Simulation summary

Ca3MnO4 in C2/m by r²SCAN+U -> 3d orbital population per Mn atom (occupied states) 5.2, occupied Mn 3d band center relative to the valence band maximum -2.52 eV, 2p orbital population per O atom (occupied states) 5.4, occupied O 2p band center relative to the valence band maximum -2.33 eV
BaGaAlSe4 in P4/nbm by r²SCAN+rVV10 shifted to the HSE06 gap -> photon energy at which the direct absorption coefficient reaches 1 μm⁻¹ 3.37 eV, calculated excess of the optical onset over the energy gap 0.49 eV, photon energy at which the direct absorption coefficient reaches 10 μm⁻¹ 3.90 eV, coefficient of direct absorption for 589 nm light 0.00 per μm, ideal solar cell efficiency for a 0.5 μm thick absorber with direct absorption only 1.7 %
C16H12CdCl2N4O2 in C2/c by r²SCAN+rVV10 -> mh* (∥ b) 14 m₀, hole effective mass at 5° from the normal to the bc plane 15 m₀
Ca2BiInO6 in P21/c by r²SCAN -> 46 component of the elastic stiffness tensor in Voigt notation 0.3 GPa
Y2RuAl3 in R-3m by r²SCAN -> reflectance at 450 nm 50 %, reflectance at 550 nm 47 %, reflectance at 633 nm 57 %, reflectance at 650 nm 57 %
La3Ni2In7 in Cmmm by r²SCAN -> enthalpy of formation -0.54 eV per atom
Sr2Cu6Al3 in R-3c by r²SCAN -> ⟨V_Bader⟩(Sr) 18.1 Å³, ⟨V_Bader⟩(Cu) 20.7 Å³, ⟨V_Bader⟩(Al) 11.1 Å³
Ba3Au4In4 in Immm by r²SCAN -> bare Drude plasma energy 3.38 eV, minimum principal-axis bare plasma energy ħω_p,min 3.30 eV, lowest plasmon energy 10.23 eV, localized surface plasmon resonance quality factor −ε1/ε2 at 633 nm 0.06, solar absorptivity of the opaque material 41 %, VLT (10 nm film) 27 %